Compound & Symmetry & Case & Theory & Remark & Result \\
\hline
non-crystalline In-Zn oxide of metal composition In:Zn = 1:1 & - & O atom (bonded to 4 In; 3.49 Å from the defect) at interstitial H (charge +1; as a hydroxyl; nearest metals Zn at 2.3 Å, Zn at 2.5 Å, In at 2.7 Å, Zn at 2.7 Å and In at 2.9 Å) & r²SCAN & such values missed their lab check; a learned potential made the glass; includes a lasting rearrangement of the glass & ¹⁷O C_Q -0.80 MHz; η (EFG) 0.61 \\
MgO & Fm-3m & B on O's site & DD-RSH-CAM & - & nearest-neighbor B-Mg distance (charge state -3) 2.10 Å; distance of the B atom from the lattice site, charge -3 0.00 Å \\
bare (110) face of tungsten & - & reaction [C2H5O]* + Mo(PhEt)2 → [C2H5O]Mo(PhEt)* + PhEt (Mo(PhEt)2 = bis(ethylbenzene)molybdenum) at a full inhibitor layer of ethanol (bound by EtOH → C2H5O* + ½ H2; 6.7 per nm²), 1.48 nm² surface unit cell & rev-vdW-DF2//r2SCAN+rVV10 & not checked against measurements; from a constrained structure, not a true saddle; its electronic state is in doubt & transition-state energy relative to the separated reactants 5.36 eV; activation energy from the adsorbed state 5.99 eV \\
wurtzite AlN with Zn on 16.7% of the cation sites and Hf on 16.7% of the cation sites & - & (0001) film at -1% biaxial strain, one quasi-random Al32Zn8Hf8N48 cell & r2SCAN+rVV10 & the same calculation in HSE06 missed its lab check & computed band gap (counting any defect levels) 2.31 eV \\